DFT results

Zn2Cu2Ba (C2/c) by r2SCAN -> average Bader volume per Ba atom 28.4 Å^3, average Bader volume per Cu atom 18.4 Å^3, average Bader volume per Zn atom 20.4 Å^3
Ba2RhIrO6 (C2/m) by r2SCAN -> average Bader charge of Ba 1.62 e, average Bader charge of Rh 1.38 e, average Bader charge of Ir 1.87 e, average Bader charge of O -1.08 e